Computed values

## Al₂Co₃Zn (space group P4/mmm)
AM05 results
energy of formation: -0.4 eV/atom